DFT results

formula	symmetry	method	result
chalcopyrite LiInTe2	I-42d	phonons at Γ and the response to a field (r2SCAN+rVV10)	εs (AMSET input) 9.0; effective POP energy 21 meV
Sr4Al6O12Se	No. 217	DFT-r2SCAN	volumetric mass density 3.21 g cm⁻³; energy relative to the most stable decomposition products 2 meV/atom; cohesive energy Ec 6.08 eV per atom
Sc6Te2S	No. 14	DFT-r2SCAN	room-temperature resistivity 197 μΩ·cm
Zr4BN3	No. 221	linear response in r2SCAN	EPC constant λ 0.60